At the r2SCAN+U level, CrHfF6 (space group I4/mmm) (remark: has imaginary modes; without LO-TO splitting) shows a top zone-centre optical mode of 662 cm-1.
According to r2SCAN + SOC, electrons in vacancy-ordered double perovskite cesium hexabromoplatinate has a S (300 K, doping 1e+18 cm⁻³) of -516 μV/K, a S (300 K, doping 1e+19 cm⁻³) of -320 μV/K, a S (300 K, doping 1e+20 cm⁻³) of -141 μV/K and a S (300 K, doping 1e+21 cm⁻³) of -36 μV/K.
At the r2SCAN meta-GGA level, kieserite-type MgSeO₄·H₂O shows a mean on-site interatomic force constant (IFC) for Mg of 163 N/m, a mean on-site interatomic force constant (IFC) for H of 249 N/m, a mean on-site interatomic force constant (IFC) for Se of 995 N/m and a mean on-site interatomic force constant (IFC) for O of 340 N/m.
According to HSE06 + SOC, cadmium telluride (CdTe) (space group P6₄22) has an intrinsic σ/τ along the a axis at 600 K of 0.0012 ×10¹⁸ per Ω m s, an intrinsic σ/τ along the a axis at 900 K of 0.030 ×10¹⁸ per Ω m s, a ratio of c-axis electrical conductivity to relaxation time at 600 K without doping of 0.0019 ×10¹⁸ per Ω m s and a ratio of c-axis electrical conductivity to relaxation time at 900 K without doping of 0.044 ×10¹⁸ per Ω m s.
According to r2SCAN+rVV10, SnBa₂Sb₂ (space group Cmc2₁) has a one-dimensional r.m.s. amplitude of vibration of barium atoms at 298 K of 0.125 Å, a one-dimensional r.m.s. amplitude of vibration of tin atoms at 298 K of 0.122 Å and a one-dimensional r.m.s. amplitude of vibration of antimony atoms at 298 K of 0.122 Å.
According to r2SCAN+rVV10, RbCs₂As (space group P6₃/mmc) has a vibrational contribution to the free energy at 50 K of 8 meV/atom, a vibrational contribution to the free energy at 100 K of -6 meV/atom, a vibrational contribution to the free energy at 200 K of -48 meV/atom, a vibrational contribution to the free energy at 298 K of -103 meV/atom, a vibrational contribution to the free energy at 600 K of -317 meV/atom and a vibrational contribution to the free energy at 1000 K of -660 meV/atom.
At the r2SCAN + SOC level, electrons in inverse spinel magnesium gallate (space group Imma) shows a S (300 K, doping 1e+18 cm⁻³) of -333 μV/K, a S (300 K, doping 1e+19 cm⁻³) of -151 μV/K and a S (300 K, doping 1e+20 cm⁻³) of -41 μV/K.
According to r2SCAN meta-GGA, AlSiP (space group R3m) has a main Raman peak position of 499 cm-1, a percent of the area under the Raman spectrum due to the strongest band of 31, an absolute Raman efficiency of the dominant peak of 480 ×10⁻⁹ per cm per sr, a Raman efficiency summed over all modes of 1600 ×10⁻⁹ per cm per sr and an average electronic permittivity ε_el of 9.04.
According to r2SCAN+U, InFeF₆ (space group P-31c) (T = 600 K) has a median mean free path of heat-carrying phonons of 9.9 nm, a median v_g (heat carriers) of 2.6 km s⁻¹ and a median lifetime of heat-carrying phonons of 3.6 ps.
According to r2SCAN meta-GGA, CuRh₂B (space group Cmcm) has a T_c (μ* = 0.10) of 0.00 K and a T_c (μ* = 0.16) of 0.00 K.
According to r2SCAN + SOC, Ta₇Cu₃O₁₉ (space group P6₃/m) (remark: The undoped crystal's own electrons and holes change the coefficient by 10 μV/K or more up to 10¹⁸ per cm³ at 900 K, and the second set's often at heavier doping and lower temperature too. Those values hang on the gap, and on giving electrons and holes the same relaxation time. r2SCAN usually makes a gap too narrow. In the DFT code and without spin-orbit coupling, HSE06 gives these bands a gap of 2.45 eV) has a n_i at 900 K of 1.2e+17 per cm³.
At the HSE06 + SOC level, AlPtTa (space group F-43m) shows a n_i at 600 K of 1.9e+15 per cm³ and a n_i at 900 K of 1.4e+17 per cm³.
According to r2SCAN+rVV10, Ba3In2P4 (space group Pnnm) has a maximum phonon frequency of 317 cm-1, a frequency of the uppermost LO branch as q → 0 of 317 cm-1, a ⟨ω_ph⟩ of 155 cm-1, a θ_D (from mean phonon frequency) of 298 K, a maximum phonon gap of 29 cm-1 and a ZPE of 28.9 meV/atom.
According to r2SCAN + SOC, holes in MoZnMg₂O₆ (space group R3) has a S (900 K, doping 1e+18 cm⁻³) of 804 μV/K, a S (900 K, doping 1e+19 cm⁻³) of 606 μV/K, a S (900 K, doping 1e+20 cm⁻³) of 407 μV/K and a S (900 K, doping 1e+21 cm⁻³) of 211 μV/K.
At the r2SCAN+rVV10 level, SnSCNF (space group Pnma) shows a mean atomic volume of 19.4 Å3/atom.
At the r2SCAN+rVV10 level, K2CuVS4 (space group Fddd) shows a one-dimensional r.m.s. amplitude of vibration of potassium atoms at 298 K of 0.155 Å, a one-dimensional r.m.s. amplitude of vibration of copper atoms at 298 K of 0.132 Å, a one-dimensional r.m.s. amplitude of vibration of vanadium atoms at 298 K of 0.104 Å and a one-dimensional r.m.s. amplitude of vibration of sulfur atoms at 298 K of 0.130 Å.
At the r2SCAN+U level, nickel orthotitanate (Ni₂TiO₄) (space group Fd-3m) shows a mean on-site interatomic force constant (IFC) for Ni of 205 N/m, a mean on-site interatomic force constant (IFC) for Ti of 493 N/m and a mean on-site interatomic force constant (IFC) for O of 209 N/m.
According to r2SCAN + SOC, electrons in gold(I) chloride (AuCl) (space group I4₁/amd) has a max. power factor/τ (Seebeck magnitude ≥ 100 μV/K, T = 300 K) of 1.6 ×10¹⁰ W/(m K² s) and a max. power factor/τ (Seebeck magnitude ≥ 100 μV/K, T = 600 K) of 4.5 ×10¹⁰ W/(m K² s).
According to HSE06 + SOC, pyrochlore calcium pyroantimonate has a n_i at 900 K of 2.2e+16 per cm³.
According to r2SCAN meta-GGA, Sr₆BP₅O₂₀ (space group I-4c2) has an electronic contribution to the dielectric constant of 2.60, a phonon contribution to the static permittivity of 7.97, an index of refraction of 1.61, an optical birefringence of 0.001, a normal-incidence reflectivity from ε_∞ of 0.055 and an α_el of 37.8 Å³ per formula unit.
At the r2SCAN+rVV10 level, Sr3SeS2 (space group P-3m1) shows a d_NN(Sr–S) of 3.02 Å and a d_NN(Sr–Se) of 3.09 Å.
At the r2SCAN+U level, Sn₂CoO₅ (space group Cmcm) shows a one-dimensional r.m.s. amplitude of vibration of cobalt atoms at 298 K of 0.073 Å, a one-dimensional r.m.s. amplitude of vibration of tin atoms at 298 K of 0.060 Å and a one-dimensional r.m.s. amplitude of vibration of oxygen atoms at 298 K of 0.087 Å.
At the r2SCAN + SOC level, electrons in ordered Cd₀.₅Zn₀.₅Te (space group R3m) shows a max. power factor/τ (Seebeck magnitude ≥ 100 μV/K, T = 900 K) of 6.6 ×10¹⁰ W/(m K² s).
At the HSE06 + SOC level, electrons in cesium hydrosulfide (CsSH) (space group I4/m) shows a S (600 K, doping 1e+18 cm⁻³) of -548 μV/K, a S (600 K, doping 1e+19 cm⁻³) of -352 μV/K, a S (600 K, doping 1e+20 cm⁻³) of -175 μV/K and a S (600 K, doping 1e+21 cm⁻³) of -66 μV/K.